At the HSE06 on r2SCAN geometries level, an In atom (bonded to 5 O; to 6 O without the defect; 2.32 Å from the defect) at an O vacancy (charge +2; the missing O was bonded to 2 In, 1 Ga and 1 Zn; nearest metals Ga at 2.2 Å, In at 2.3 Å, In at 2.6 Å, Zn at 3.7 Å and Zn at 3.7 Å) in a-InGaZnO<sub>4</sub> at a low density of 5.53 g/cm³ (remark: such values missed their lab check, which had only other elements; a learned potential made the glass; includes a lasting rearrangement of the glass) shows a QCC C_Q for In-115 of 132 MHz.

According to LAK on r2SCAN geometries, an In atom (bonded to 5 O at 2.09 to 2.36 Å) in amorphous oxide with a metal composition of In:Ga:Zn = 3:1:1 (non-defective cell, melt-quench realization 4) (remark: such values missed their lab check, which had only other elements; a learned potential made the glass) has a QCC C_Q for In-115 of 122 MHz.

According to r2SCAN with semicore states, an In atom (bonded to 6 O at 2.04 to 2.29 Å) in amorphous In-Ga-Zn oxide (In:Ga:Zn = 4:2:3) (defect-free, quenched sample 4) (remark: such values missed their lab check, which had only other elements; a learned potential made the glass) has a QCC C_Q for In-115 of -303 MHz.

At the r2SCAN meta-GGA level, an In atom (bonded to 5 O; 3.51 Å from the defect) at interstitial H (charge -1; as H on metal; nearest metals In at 1.7 Å, Zn at 2.4 Å, Zn at 2.4 Å, Zn at 2.5 Å and In at 2.8 Å) in amorphous oxide with a metal composition of In:Ga:Zn = 3:1:2 (remark: such values missed their lab check, which had only other elements; a learned potential made the glass; usually not the lowest form at this charge) shows a QCC C_Q for In-115 of 245 MHz and an asymmetry η<sub>Q</sub> of the quadrupole coupling tensor of 0.41.

According to r2SCAN meta-GGA, an In atom (bonded to 5 O; 3.91 Å from the defect) at an O vacancy holding one H (charge +1; as H on metal; the missing O was bonded to 3 In; nearest metals In at 2.1 Å, In at 2.3 Å, In at 3.1 Å, In at 3.7 Å and In at 3.9 Å) in glassy In<sub>2</sub>O<sub>3</sub> (remark: such values missed their lab check, which had only other elements; a learned potential made the glass; includes a lasting rearrangement of the glass) has a QCC C_Q for In-115 of -222 MHz and an asymmetry η<sub>Q</sub> of the quadrupole coupling tensor of 0.60.

At the HSE06 on r2SCAN geometries level, an In atom (with a share of the trapped electrons; neighbours O at 2.13, 2.21, 2.27 and 2.57 Å; nearest metal In at 3.15 Å; 2.41 Å from the defect) at interstitial H (charge -1; as a hydroxyl; nearest metals In at 2.4 Å, In at 2.7 Å, In at 2.7 Å, In at 2.8 Å and In at 3.0 Å) in amorphous In-Ga-O with In:Ga = 1:2 (remark: such values missed their lab check, which had only other elements; a learned potential made the glass; it may ionize in a larger cell; metals trap two of the electrons, and in HSE06 such forms are almost never as stable as charge +1; includes a lasting rearrangement of the glass) shows a QCC C_Q for In-115 of 331 MHz and an asymmetry η<sub>Q</sub> of the quadrupole coupling tensor of 0.43.

At the LAK on r2SCAN geometries level, an In atom (bonded to 5 O at 2.07 to 2.32 Å) (the higher in coupling of 2 such) in amorphous In-Ga oxide (In:Ga = 3:1) (defect-free, quenched sample 4) (remark: such values missed their lab check, which had only other elements; a learned potential made the glass) shows a QCC C_Q for In-115 of 387 MHz.

According to LAK on r2SCAN geometries, an In atom (bonded to 6 O; 2.59 Å from the defect) at interstitial H (charge -1; as a hydroxyl; nearest metals Zn at 2.5 Å, Zn at 2.6 Å, In at 2.6 Å, In at 2.6 Å and In at 2.8 Å) in amorphous In-Zn-O with In:Zn = 2:1 (remark: such values missed their lab check, which had only other elements; a learned potential made the glass; it may ionize in a larger cell; metals trap two of the electrons, and in HSE06 such forms are almost never as stable as charge +1; includes a lasting rearrangement of the glass) has a QCC C_Q for In-115 of -314 MHz.

According to HSE06 on r2SCAN geometries, an In atom (bonded to 5 O and 1 H; to 6 O without the defect; 2.13 Å from the defect) at an O vacancy holding one H (charge +1; as H on metal; the missing O was bonded to 4 In; nearest metals In at 2.2 Å, In at 2.3 Å, In at 2.4 Å, In at 2.5 Å and In at 3.7 Å) in amorphous In-Ga-O with In:Ga = 1:1 (remark: such values missed their lab check, which had only other elements; a learned potential made the glass) has a QCC C_Q for In-115 of -287 MHz.

According to HSE06 on r2SCAN geometries, an In atom (with a share of the trapped electrons; neighbours O at 2.08, 2.13, 2.20 and 2.26 Å; nearest metal In at 2.82 Å; 4.81 Å from the defect) at an O vacancy holding one H (charge -1; as H on metal; the missing O was bonded to 1 In and 2 Zn; nearest metals Zn at 1.8 Å, Zn at 2.0 Å, In at 2.2 Å, In at 3.2 Å and Zn at 3.3 Å) in amorphous In-Zn oxide (In:Zn = 1:2) (remark: such values missed their lab check, which had only other elements; a learned potential made the glass; it may ionize in a larger cell; metals trap two of the electrons, and in HSE06 such forms are almost never as stable as charge +1) has a QCC C_Q for In-115 of 254 MHz and an asymmetry η<sub>Q</sub> of the quadrupole coupling tensor of 0.83.

At the LAK on r2SCAN geometries level, an In atom (with a share of the trapped electrons; neighbours O at 2.27, 2.31, 2.38 and 2.49 Å; nearest metal Ga at 2.88 Å; 3.28 Å from the defect) at an O vacancy holding one H (charge -1; as H on metal; the missing O was bonded to 3 Ga and 1 Zn; nearest metals Ga at 2.0 Å, Ga at 2.2 Å, Ga at 2.4 Å, Zn at 2.4 Å and Ga at 3.0 Å) in amorphous oxide with a metal composition of In:Ga:Zn = 1:3:2 (remark: such values missed their lab check, which had only other elements; a learned potential made the glass; it may ionize in a larger cell; metals trap two of the electrons, and in HSE06 such forms are almost never as stable as charge +1; includes a lasting rearrangement of the glass; the sign means little, as η is near 1) shows a QCC C_Q for In-115 of 164 MHz and an asymmetry η<sub>Q</sub> of the quadrupole coupling tensor of 0.95.

According to r2SCAN meta-GGA, an In atom (bonded to 5 O; 3.52 Å from the defect) at an O vacancy (charge 0; the missing O was bonded to 1 In and 3 Zn; nearest metals In at 1.5 Å, Zn at 1.5 Å, Zn at 2.4 Å, Zn at 2.9 Å and In at 3.5 Å) in amorphous oxide with a metal composition of In:Ga:Zn = 5:1:6 (remark: such values missed their lab check, which had only other elements; a learned potential made the glass; it may ionize in a larger cell) has a QCC C_Q for In-115 of -143 MHz and an asymmetry η<sub>Q</sub> of the quadrupole coupling tensor of 0.56.

According to LAK on r2SCAN geometries, an In atom (bonded to 5 O; 3.33 Å from the defect) at an O vacancy holding one H (charge +1; as H on metal; the missing O was bonded to 4 Zn; nearest metals Zn at 1.8 Å, Zn at 1.8 Å, Zn at 2.4 Å, Zn at 2.9 Å and Zn at 3.1 Å) in amorphous In-Zn-O with In:Zn = 1:5 (remark: such values missed their lab check, which had only other elements; a learned potential made the glass) has a QCC C_Q for In-115 of 91 MHz.

At the LAK on r2SCAN geometries level, an In atom (with a share of the trapped electrons; neighbours O at 2.22, 2.23 and 2.45 Å; nearest metal Ga at 2.95 Å; 2.9 Å from the defect) at interstitial H (charge -1; as a hydroxyl; nearest metals Ga at 2.3 Å, In at 2.5 Å, Ga at 2.6 Å, In at 2.8 Å and Ga at 2.9 Å) in amorphous oxide with a metal composition of In:Ga:Zn = 1:2:1 (remark: such values missed their lab check, which had only other elements; a learned potential made the glass; it may ionize in a larger cell; metals trap two of the electrons, and in HSE06 such forms are almost never as stable as charge +1; includes a lasting rearrangement of the glass) shows a QCC C_Q for In-115 of 253 MHz and an asymmetry η<sub>Q</sub> of the quadrupole coupling tensor of 0.59.

According to r2SCAN meta-GGA, an In atom (bonded to 5 O at 2.08 to 2.19 Å) (the lower in coupling of 2 such) in amorphous oxide with a metal composition of In:Ga:Zn = 2:1:1 (non-defective cell, melt-quench realization 1) (remark: such values missed their lab check, which had only other elements; a learned potential made the glass) has a QCC C_Q for In-115 of -207 MHz and an asymmetry η<sub>Q</sub> of the quadrupole coupling tensor of 0.62.

According to r2SCAN meta-GGA, an In atom (with a share of the trapped electrons; neighbours O at 2.16, 2.23, 2.33 and 2.64 Å; nearest metal In at 3.03 Å; 3.27 Å from the defect) at an O vacancy holding one H (charge -1; as H on metal; the missing O was bonded to 2 In and 1 Ga; nearest metals Ga at 2.0 Å, In at 2.7 Å, In at 3.0 Å, In at 3.1 Å and In at 3.4 Å) in amorphous oxide with a metal composition of In:Ga:Zn = 10:1:1 (remark: such values missed their lab check, which had only other elements; a learned potential made the glass; it may ionize in a larger cell; metals trap two of the electrons, and in HSE06 such forms are almost never as stable as charge +1; includes a lasting rearrangement of the glass) has a QCC C_Q for In-115 of -186 MHz and an asymmetry η<sub>Q</sub> of the quadrupole coupling tensor of 0.35.

According to LAK on r2SCAN geometries, an In atom (bonded to 5 O; to 6 O without the defect; 2.03 Å from the defect) at an O vacancy (charge +2; the missing O was bonded to 1 In and 3 Ga; nearest metals In at 2.0 Å, Ga at 2.2 Å, Ga at 2.4 Å, Ga at 2.8 Å and Ga at 3.3 Å) in amorphous In-Ga-O with In:Ga = 1:5 (remark: such values missed their lab check, which had only other elements; a learned potential made the glass; includes a lasting rearrangement of the glass) has a QCC C_Q for In-115 of 304 MHz.

At the LAK on r2SCAN geometries level, an In atom (bonded to 6 O; 3.76 Å from the defect) at an O vacancy (charge +2; the missing O was bonded to 3 In; nearest metals In at 2.5 Å, In at 2.5 Å, In at 2.5 Å, In at 3.3 Å and Zn at 3.4 Å) in amorphous oxide with a metal composition of In:Ga:Zn = 2:1:2 (remark: such values missed their lab check, which had only other elements; a learned potential made the glass; includes a lasting rearrangement of the glass) shows a QCC C_Q for In-115 of -222 MHz.

According to LAK on r2SCAN geometries, an In atom (bonded to 6 O; 2.56 Å from the defect) at interstitial H (charge -1; as a hydroxyl; nearest metals In at 2.4 Å, In at 2.6 Å, In at 2.6 Å, In at 2.9 Å and In at 3.0 Å) in amorphous In-Zn oxide (In:Zn = 5:1) (remark: such values missed their lab check, which had only other elements; a learned potential made the glass; it may ionize in a larger cell; metals trap two of the electrons, and in HSE06 such forms are almost never as stable as charge +1; includes a lasting rearrangement of the glass; the sign means little, as η is near 1) has a QCC C_Q for In-115 of 171 MHz.

According to r2SCAN meta-GGA, an In atom (bonded to 5 O; to 4 O without the defect; 3.93 Å from the defect) at an O vacancy holding one H (charge -1; as H on metal; the missing O was bonded to 2 In and 1 Zn; nearest metals In at 1.9 Å, Zn at 2.1 Å, In at 2.2 Å, In at 3.2 Å and Zn at 3.6 Å) in amorphous In-Zn-O with In:Zn = 1:1 (remark: such values missed their lab check, which had only other elements; a learned potential made the glass; the structure isn't a minimum in HSE06; it may ionize in a larger cell; metals trap two of the electrons, and in HSE06 such forms are almost never as stable as charge +1) has a QCC C_Q for In-115 of -303 MHz and an asymmetry η<sub>Q</sub> of the quadrupole coupling tensor of 0.33.

According to LAK on r2SCAN geometries, an In atom (neighbours O at 2.15, 2.18, 2.18, 2.18, 2.27 and 2.42 Å; nearest metal Zn at 3.14 Å; 2.69 Å from the defect) at interstitial H (charge +1; as a hydroxyl; nearest metals Zn at 2.5 Å, Zn at 2.7 Å, In at 2.7 Å, Zn at 2.7 Å and Ga at 2.8 Å) in amorphous oxide with a metal composition of In:Ga:Zn = 1:3:6 (remark: such values missed their lab check, which had only other elements; a learned potential made the glass; includes a lasting rearrangement of the glass) has a QCC C_Q for In-115 of 210 MHz and an asymmetry η<sub>Q</sub> of the quadrupole coupling tensor of 0.65.